DFT results

crystal  symmetry  case  experimental value  theory  remark  result
Ta4MoCr  P4/mmm  neutral Ta-on-Mo antisite, 24-atom cell  -  LDA  -  electronic DOS in a window of about ±0.4 eV centered on the Fermi energy 1.090 states/eV per atom
TaNbCN  R$\bar{3}$m  substitutional bismuth impurity at the niobium site (Bi$_\text{Nb}$), 1 of 8 replaced  -  r2SCAN  -  unit-cell parameter a 3.175 angstrom; lattice parameter c 31.25 angstrom; average distance from the impurity site to the 6 nearest atoms 2.365 angstrom; relative variation of the volume per atom 2.823 %
Fr$_{4}$RbBr$_{5}$(001)  Immm  12.8 Å slab  -  r2SCAN  -  ionization potential (IP) 5.61 eV
TiTa4Mn5  P4/mmm  (110) surface, 6.4 Å film  -  r2SCAN  doubtful  electronic DOS in a window of about ±0.2 eV centered on the Fermi energy 0.773 states/eV per atom; spin polarisation in the vicinity of the Fermi level -42.56 %; largest atomic spin magnetic moment 3.063 Bohr magnetons
Cd$_{3}$Al$_{2}$GaAs$_{3}$Se$_{3}$  Cm  -  -  r2SCAN  -  aggregate shear-wave velocity V$_{S}$ 2.380 km s⁻¹; elastic-constant Debye temperature T$_{D}$ 269.1 K
LaBiO$_{3}$  P2$_{1}$/c  neutral oxygen interstitial (O$_\text{i}$), 40-atom supercell  -  DD-PBE0  -  calculated width of the largest electronic gap close to E$_{F}$ 2.549 eV; calculated energy of the lowest unoccupied state relative to the highest occupied state 0.959 eV
AuSnSbTe$_{3}$(010)  P2$_{1}$/m  6.4 Å slab  -  HSE06  -  electron affinity χ 4.13 eV
Zr$_{2}$TiNi$_{4}$Sb$_{4}$  I$\bar{4}$2m  neutral missing zirconium atom (V$_\text{Zr}$), 33 atoms per supercell, pure elements as reference  -  PBEsol  -  defect formation enthalpy ΔH$_{f}$ 3.90 eV
MoSeTe  P63mc  sheet, 2 layers  -  HSE06@PBE  -  calculated band gap 1.19 eV
arsenic triselenide  P$\bar{3}$m1  freestanding sheet, thickness of 2 layers  bulk As2Se3 (phase not stated): smallest direct gap 2.0 eV (single crystal, 300 K, optical absorption)  evGW0@PBEsol  -  calculated E$_{g}$ (direct) 1.155 eV
RhPt$_{8}$Pd$_{2}$  C2/m  -  -  HSE06  doubtful: it includes the strain energy of another functional's geometry  heat of formation -0.02 eV atom⁻¹
YGa4  Imma  (100) surface, 8.8 Å film  -  PET-OMat-S (machine-learned potential)  -  γ$_{surf}$ 0.73 J m-2
HfNi$_{2}$Si$_{2}$  I4/mmm  substitutional cadmium impurity at the hafnium site (Cd$_\text{Hf}$), 1 of 5 replaced  -  OFR2  doubtful: it includes the strain energy of another functional's geometry  substitutional energy 3.50 eV
Zn3Ta2O8  C2/c  -  -  MACE-MPA-0+D3(BJ) (machine-learned potential)  -  heat of formation -2.36 eV atom⁻¹
BaPdO$_{3}$  C2/m  -  -  HSE06  -  unit-cell parameter a 10.06 angstrom; b 5.706 angstrom; lattice parameter c 5.297 angstrom; theoretical density 6.494 g/cm^3; mean nearest-neighbor separation 2.138 angstrom; ∠(a, c) of the conventional cell 101.0 °
Ba4In2TeSe7  P1  -  -  r2SCAN  -  ⟨d$_{NN}$⟩ for Se 2.580 angstrom
Ti$_{3}$Ta$_{2}$Ru$_{4}$Co  P4mm  neutral titanium-on-tantalum antisite defect (Ti$_\text{Ta}$) (site 1 of 2), 40-atom supercell  -  PBEsol  -  electronic DOS in a window of about ±0.4 eV centered on the Fermi energy 0.840 states/eV per atom
MgSc3Pt2  Pmc21  neutral Pt-on-Mg antisite, 24-atom cell  -  HSE03  -  electronic DOS in a window of about ±0.4 eV centered on the Fermi energy 0.655 states/eV per atom
V$_{2}$WSi$_{2}$  P4/mbm  -  -  r2SCAN  -  unit-cell parameter a 6.443 angstrom; lattice parameter c 3.220 angstrom
ordered GaAs$_{0.8}$Sb$_{0.2}$  I$\bar{4}$  -  -  evGW0@r2SCAN  -  calculated width of the largest electronic gap close to E$_{F}$ 1.305 eV; calculated energy of the lowest unoccupied state relative to the highest occupied state 1.305 eV
Co2PtNi4  Imm2  (100) surface, 5.1 Å film  -  PBEsol  -  electronic DOS in a window of about ±0.2 eV centered on the Fermi energy 1.504 states/eV per atom; spin polarisation in the vicinity of the Fermi level -76.59 %; largest atomic spin magnetic moment 2.034 Bohr magnetons
Cs$_{2}$K$_{2}$ZnBiSb  R3m  -  -  LDA  -  hole effective mass (harmonic mean over directions) 1.198 m_0; energy relative to the composition-weighted average of Cs$_{2}$K$_{2}$ZnSb$_{2}$ and Cs$_{2}$K$_{2}$ZnBi$_{2}$ in their R$\bar{3}$m forms 0.685 meV/atom
cobalt digermanide  -  film with its surfaces parallel to the (100) planes, ~7 Å thick  -  PBEsol  -  electronic DOS in a window of about ±0.2 eV centered on the Fermi energy 0.570 states/eV per atom
VPt3  Pm-3m  -  VPt3 (phase not stated): ordered moment 1 μB (for V, 1.7 K, atomically ordered)  optPBE-vdW  -  electronic DOS in a window of about ±0.4 eV centered on the Fermi energy 1.066 states/eV per atom; spin polarisation in the vicinity of the Fermi level 64.38 %; largest atomic spin magnetic moment 1.416 Bohr magnetons